{"formula": "otherwise hydrogen-covered germanium (110) surface", "case": "reaction SnH3* → SnH* + H2(g) (elimination from an adsorbed fragment; the group's H leaves with one of its own H atoms) at two bonded surface atoms (Ge-SnH3 and Ge-H), 1.36 nm² cell", "xc": "r2SCAN+rVV10", "remark": "not checked against measurements; the surface rearranged as it relaxed", "energy of reaction to the separated products [eV]": 0.48, "ΔE(ads. products), pre-desorption reaction energy [eV]": 0.40, "desorption energy E_des (gaseous product) [eV]": 0.07}